Computed values

Within r²SCAN+rVV10, α-PbO2-type TiO2 with 4 Ta for Ti and 1 Ti vacancy in 16 formula units (lowest in energy of the arrangements tried, cell shape and volume relaxed, space group C2) (remark: not checked against measurements; the α-PbO2-type cell's phonons weren't tested) is found to have a length of the shortest cell axis of 4.589 Å, a middle lattice parameter of 4.945 Å, a length of the longest cell axis of 5.551 Å, a volume per f.u. of 31.49 Å3 and a maximum displacement d_max from ideal sites of 0.30 Å.
α-PbO2-type TiO2 with 4 Te for Ti in 8 formula units (one quasi-random cell, stress-free, space group P1) was studied in r²SCAN+rVV10 (remark: not checked against measurements; functionals give different forms of the α-PbO2-type cell; the α-PbO2-type cell's phonons weren't tested), where its length of the shortest cell axis equals 5.103 Å, its middle lattice parameter equals 5.235 Å, its length of the longest cell axis equals 5.800 Å, its volume per f.u. equals 38.40 Å3 and its maximum displacement d_max from ideal sites equals 0.70 Å.
Within r²SCAN+rVV10, Al/F co-substituted anatase TiO2 with 1 Al on the Ti sublattice and 1 F on the O sublattice per 16 f.u. (configuration: lowest-energy found, stress: none, space group: Pm) (remark: not checked against measurements) is found to have a length of the shortest cell axis of 3.768 Å, a middle lattice parameter of 3.771 Å, a length of the longest cell axis of 9.502 Å, a volume per f.u. of 33.75 Å3 and a maximum displacement d_max from ideal sites of 0.17 Å.
Within r²SCAN+rVV10, the anatase polymorph of TiO2 with 1 Be and 2 Ta incorporated substitutionally at Ti sites for every 8 formula units (lowest in energy of the arrangements tried, cell shape and volume relaxed, space group P1) (remark: not checked against measurements) is found to have a length of the shortest cell axis of 3.780 Å, a middle lattice parameter of 3.811 Å, a length of the longest cell axis of 9.641 Å, a volume per f.u. of 34.72 Å3 and a maximum displacement d_max from ideal sites of 0.83 Å.
wurtzite MgO (fully relaxed, space group P63/mmc) was studied in r²SCAN+rVV10 (remark: not checked against measurements; the wurtzite cell's phonons weren't tested), where its length of the shortest cell axis equals 3.472 Å, its middle lattice parameter equals 3.472 Å, its length of the longest cell axis equals 4.169 Å, its volume per f.u. equals 21.76 Å3 and its maximum displacement d_max from ideal sites equals 0.48 Å.
In-doped anatase TiO2 with 2 In substituting for Ti and 1 oxygen vacancy per 8 formula units (lowest in energy of the arrangements tried, cell shape and volume relaxed, space group P1) was studied in r²SCAN+rVV10 (remark: not checked against measurements; the anatase cell is probably only metastable; the anatase cell is partly reconstructed), where its length of the shortest cell axis equals 3.401 Å, its middle lattice parameter equals 3.667 Å, its length of the longest cell axis equals 10.900 Å, its volume per f.u. equals 32.80 Å3 and its maximum displacement d_max from ideal sites equals 1.39 Å.
Within r²SCAN+rVV10, TiO2 (anatase, 8 f.u.) with Ga on 2 of the Ti sites and 2 Li in interstitial positions (lowest-energy configuration found, relaxed to zero stress, space group P-1) (remark: not checked against measurements) is found to have a length of the shortest cell axis of 3.797 Å, a middle lattice parameter of 3.871 Å, a length of the longest cell axis of 9.372 Å, a volume per f.u. of 34.44 Å3 and a maximum displacement d_max from ideal sites of 0.26 Å.
brookite TiO2 with 2 Al for Ti and 2 Cl for O in 8 formula units (lowest in energy of the arrangements tried, cell shape and volume relaxed, space group P21) was studied in r²SCAN+rVV10 (remark: not checked against measurements; the brookite cell's phonons weren't tested), where its length of the shortest cell axis equals 5.239 Å, its middle lattice parameter equals 5.553 Å, its length of the longest cell axis equals 9.396 Å, its volume per f.u. equals 33.98 Å3 and its maximum displacement d_max from ideal sites equals 0.70 Å.